Computed values

| Crystal | Space group | Functional | Remark | Enthalpy of mixing ΔH$_{mix}$ from the I$\bar{4}$m2 end members InSb and InAs [meV per atom] |
|---|---|---|---|---|
| ordered InSb$_{0.5}$As$_{0.5}$ | I$\bar{4}$2d | RPBE+D3 | doubtful: it includes the strain energy of another functional's geometry | -0.712 |